[DFT-LDA] Hf3S2Se2Te2 in P3m1, +3.6% shear strain between [1-100] and [0001]: calculated E_gap = 0.00 eV
[r2SCAN meta-GGA] InAlS3 in P63/mmc: calculated E_gap = 1.80 eV
[GW (G₀W₀@PBE)] La2ZnPtO6 in C2/m: calculated E_gap = 3.10 eV
[DFT-LDA] TiTa4Co5 in P4/mmm: calculated E_gap = 0.00 eV